Calculated properties

## PbS2O3 (space group No. 61)
r2SCAN+rVV10 shifted to the HSE06 gap results
refractive index at 589 nm for light polarized along a: 2.18
refractive index n along [010] at λ = 589 nm: 2.22
refractive index along the c axis at 589 nm: 2.12

## LaSnTe3 (space group No. 12)
r2SCAN shifted to the HSE06 gap + spin-orbit coupling results
principal refractive index at 589 nm (24° from a): 4.26
refractive index n along [010] at λ = 589 nm: 4.25
index of refraction at 589 nm for light polarized 39° from the c-axis: 5.10

## K2TlTiCl6 (space group No. 2)
r2SCAN+U+rVV10 shifted to the HSE06 gap results
refractive index at 589 nm in a direction 19° from the b axis: 1.81
principal refractive index at 589 nm (40° from a): 1.83
principal refractive index at 589 nm (58° from a): 1.85

## C10H16N4O7Zn (space group P-1)
r2SCAN+rVV10 shifted to the HSE06 gap results
principal refractive index at 589 nm (30° from a): 1.51
refractive index at 589 nm in a direction 50° from the b axis: 1.78
index of refraction at 589 nm for light polarized 30° from the c-axis: 1.81

## potassium metaphosphate (space group No. 14)
r2SCAN shifted to the HSE06 gap results
refractive index n along [010] at λ = 589 nm: 1.51
principal refractive index at 589 nm (47° from a): 1.51
index of refraction at 589 nm for light polarized 22° from the c-axis: 1.53
experiment: KPO3 (phase not stated): refractive index = 1.465 (at 589 nm, in the basal plane)

## Li2FeIn(P2O7)2 (space group No. 1)
r2SCAN+U shifted to the HSE06 gap results
refractive index at 589 nm in a direction 34° from the b axis: 1.64
index of refraction at 589 nm for light polarized 46° from the c-axis: 1.67
index of refraction at 589 nm for light polarized 45° from the c-axis: 1.68

## LiBiGe2O6 (space group C2/c)
r2SCAN shifted to the HSE06 gap results
refractive index at 589 nm nearly parallel to a*: 1.93
refractive index n along [010] at λ = 589 nm: 1.96
index of refraction at 589 nm for light polarized 9° from the c-axis: 1.98

## La2(CN2)NBr (space group Cmmm)
r2SCAN shifted to the HSE06 gap results
refractive index at 589 nm for light polarized along a: 2.27
refractive index n along [010] at λ = 589 nm: 2.35
refractive index along the c axis at 589 nm: 2.22

## NaHfVSe4 (space group No. 8)
r2SCAN+rVV10 shifted to the HSE06 gap results
principal refractive index at 589 nm (8° from a): 2.59
refractive index at 589 nm for light polarized nearly perpendicular to the ab plane: 2.99
refractive index n along [010] at λ = 589 nm: 3.16

## Tl2CaCeSe4 (space group P2/m)
r2SCAN+rVV10 shifted to the HSE06 gap results
principal refractive index at 589 nm (40° from a): 3.11
refractive index n along [010] at λ = 589 nm: 3.32
index of refraction at 589 nm for light polarized 22° from the c-axis: 3.67

## HgTeF6 (space group P-31c)
r2SCAN shifted to the HSE06 gap results
RI at 589 nm (polarization ⊥ c): 1.87
refractive index along the c axis at 589 nm: 1.94

## BeTe (space group P-3m1)
r2SCAN shifted to the HSE06 gap + spin-orbit coupling results
RI at 589 nm (polarization ⊥ c): 2.75
refractive index along the c axis at 589 nm: 2.69
experiment: BeTe (F-43m): refractive index = 2.65 (at 589 nm)

## CdZrCl6 (space group No. 162)
r2SCAN+rVV10 shifted to the HSE06 gap results
RI at 589 nm (polarization ⊥ c): 1.88
refractive index along the c axis at 589 nm: 1.97

## K2Mn(PO4)2 (space group No. 147)
r2SCAN+U shifted to the HSE06 gap results
RI at 589 nm (polarization ⊥ c): 1.86
refractive index along the c axis at 589 nm: 1.85

## K3NdAc2Se6 (space group No. 12)
r2SCAN+rVV10 shifted to the HSE06 gap results
index of refraction at 589 nm for light polarized 34° from the c-axis: 2.24
refractive index n along [010] at λ = 589 nm: 2.39
principal refractive index at 589 nm (49° from a): 2.39

## Ag2NpSe3 (space group No. 157)
r2SCAN+rVV10 shifted to the HSE06 gap results
RI at 589 nm (polarization ⊥ c): 3.51
refractive index along the c axis at 589 nm: 3.10

## LiSbO3 (space group Pnna)
r2SCAN shifted to the HSE06 gap results
refractive index at 589 nm for light polarized along a: 1.91
refractive index n along [010] at λ = 589 nm: 1.83
refractive index along the c axis at 589 nm: 1.87

## Cs4SeF2 (space group No. 63)
r2SCAN+rVV10 shifted to the HSE06 gap results
refractive index at 589 nm for light polarized along a: 1.87
refractive index n along [010] at λ = 589 nm: 1.90
refractive index along the c axis at 589 nm: 1.87

## CeMoO4Cl (space group No. 14)
r2SCAN+U shifted to the HSE06 gap results
index of refraction at 589 nm for light polarized 31° from the c-axis: 2.08
refractive index n along [010] at λ = 589 nm: 2.14
principal refractive index at 589 nm (31° from a): 2.16

## AcZn2PN4 (space group I-42m)
r2SCAN shifted to the HSE06 gap results
RI at 589 nm (polarization ⊥ c): 2.47
refractive index along the c axis at 589 nm: 2.37

## LiGeSbF6 (space group No. 143)
r2SCAN+rVV10 shifted to the HSE06 gap results
RI at 589 nm (polarization ⊥ c): 1.72
refractive index along the c axis at 589 nm: 1.64

## LiIO2F2 (space group No. 63)
r2SCAN shifted to the HSE06 gap results
refractive index at 589 nm for light polarized along a: 1.79
refractive index n along [010] at λ = 589 nm: 1.68
refractive index along the c axis at 589 nm: 1.95

## BaGdCuFeO5 (space group No. 99)
r2SCAN+U shifted to the HSE06 gap results
RI at 589 nm (polarization ⊥ c): 2.45
refractive index along the c axis at 589 nm: 2.11

## AcCmZr2O7 (space group Imma)
r2SCAN shifted to the HSE06 gap results
refractive index at 589 nm for light polarized along a: 2.07
refractive index n along [010] at λ = 589 nm: 2.08
refractive index along the c axis at 589 nm: 2.07